DFT results

When hafnium oxide (011) [Pbca] on top of trigonal germanium dioxide (10-10) is calculated with r2SCAN+rVV10 with HSE06 band edges, the valence band offset of HfO2 with respect to GeO2 is 0.659 eV and the conduction band offset of HfO2 with respect to GeO2 is 1.24 eV.